Compound, Case, Theory, Remark, "O 1s binding energy shift without final-state effects, relative to the O average in the defect-free film [eV]", Initial-state oxygen 1s core-electron binding energy minus that of the same atom without the defect [eV]
amorphous InGaZnO4 cooled from the melt at 3 K/ps, "O atom (bonded to 1 In and 2 Ga; 3.89 Å from the defect) at an O vacancy (charge 0; the missing O was bonded to 1 In, 1 Ga and 1 Zn; nearest metals In at 1.7 Å, Zn at 2.0 Å, Ga at 2.1 Å, Zn at 2.8 Å and Ga at 3.1 Å)", DFT-r2SCAN, not checked against measurements; a learned potential made the glass; it may ionize in a larger cell; with the core hole its sign may differ, 0.34, 0.08